{"formula": "amorphous ternary oxide containing indium and gallium in a mole ratio of 2 to 1", "case": "Ga atom (bonded to 4 O and 1 H; to 4 O without the defect; 1.76 Å from the defect) at an O vacancy holding two H (charge +2; as one H on metal and a hydroxyl; the missing O was bonded to 2 In and 2 Ga; nearest metals Ga at 1.8 Å, Ga at 1.9 Å, In at 2.7 Å, In at 3.2 Å and Ga at 3.5 Å)", "xc": "DFT-r2SCAN", "remark": "not checked against measurements; a learned potential made the glass; includes a lasting rearrangement of the glass; without the cell's charged background, about 0.2 eV higher per unit of positive charge; with the core hole its sign may differ", "Ga 1s binding energy shift without final-state effects, relative to the Ga average in the defect-free film [eV]": 0.74, "initial-state Ga 1s core-level shift (CLS) from the same atom's binding energy in the pristine structure [eV]": 0.45}